DFT results

According to PET-OMat-S (machine-learned potential), CuAuTe₂ [R3̄m] has a formation energy of 0.00 eV per atom.
According to MACE-MPA-0 (machine-learned potential), WCu₂Al [Fm3̄m] has a lowest q = 0 optical phonon frequency ν_opt (minus sign if imaginary) of 162.2 cm-1.
According to r²SCAN, Ga2Al3BN6 [P3m1] (on the lattice of In2Al3BN6) has a calculated direct gap E_g,dir of 2.263 eV.
According to GGA-PBE, HfWTe₈ [P422] (-2.25% equibiaxial strain in (001), other strain components zero) has an average nearest-neighbor distance of 2.858 Å, a smallest first-neighbour distance of tungsten of 2.847 Å and a maximum first-shell W–neighbour separation r_max of 2.847 Å.
At the GGA-PBE level, a 2D sheet of WSSe shows an average two-dimensional elastic modulus E_2D of 128.9 N/m.
At the rSCAN level, CuAl2-type CrSb2 [I4/mcm] (spins ferromagnetic) (remark: doubtful: it includes the strain energy of another functional's geometry) shows a formation energy of 0.17 eV per atom.
According to GFN1-xTB (tight binding), ordered Si₀.₁₂₅Ge₀.₈₇₅ [P4̄3m] (under biaxial strain of +1.6% in the (111) plane) has a mean atomic volume of 24.5 Å3/atom.
According to GGA-PBE, Zn₂NBr [P3m1] has a density ρ of 4.764 g/cc, an average nearest-neighbor distance of 2.107 Å, a lattice constant a of 3.537 Å, a c-axis lattice parameter of 7.229 Å and a mean first-shell distance at the Zn site of 2.016 Å.